Calculated properties

gaseous GaMe(NH3), name: ammine(methyl)gallium by G0W0@ωB97X-D3(BJ)//ωB97X-D3(BJ) -> ionization energy of occupied level 1, counted from the highest, degenerate levels grouped 7.0 eV
rutile tin(IV) oxide (P4₂/mnm), Hg(Sn) center, total magnetization (μB): 1 for q = -1, 0 for q = -2 by r2SCAN meta-GGA (remark: such energies were too low in their lab check) -> vertical electron photoionization energy of the defect in charge state -2 0.85 eV, vertical photoluminescence energy for hole capture at charge -2 0.93 eV
Pt2Si (I4/mmm), free-standing 0.92 nm diameter [110] nanowire, 24 atoms per repeat, as Pt16Si8 by r2SCAN meta-GGA -> calculated band gap energy E_g 0.08 eV
dissociative ionization of gaseous Cr(CO)₄(PH₃) to Cr(CO)₄⁺ + PH₃ + 2e⁻ by electron impact by ωB97M-V//ωB97X-D3(BJ) (remark: not checked against measurements; far from the other functionals; a ground state's spin is unsure) -> thermodynamic threshold energy at 0 K 7.53 eV